DFT results

When the Y 3d core level of Y2IrPtSi4 [Amm2] (reference: yttrium, in space group 194) is calculated with r2SCAN, the Fermi-referenced EB is 156.24 eV, the XPS chemical shift is 0.44 eV, the core-level shift in the initial-state approximation is 0.11 eV and the screening contribution to the core-level shift is 0.33 eV.

When Y 3d in orthorhombic Y₃Ge₅ (reference: yttrium, in space group 194) is calculated with r2SCAN, the Fermi-referenced EB is 156.11 eV, the XPS chemical shift is 0.31 eV, the core-level shift in the initial-state approximation is 0.09 eV and the screening contribution to the core-level shift is 0.23 eV.

We ran r2SCAN on C 1s in C4 Sc3 [P4/mnc, tetragonal] (reference: graphite, in space group 194) and found that its Fermi-referenced EB is 282.38 eV, its XPS chemical shift is -2.02 eV, its core-level shift in the initial-state approximation is -0.99 eV and its screening contribution to the core-level shift is -1.03 eV.

We ran r2SCAN on Pd 3d in Hf2 Pd1 [I4/mmm, tetragonal] (reference: palladium, in space group 225) and found that its Fermi-referenced EB is 336.81 eV, its XPS chemical shift is 1.73 eV, its core-level shift in the initial-state approximation is 1.26 eV and its screening contribution to the core-level shift is 0.47 eV.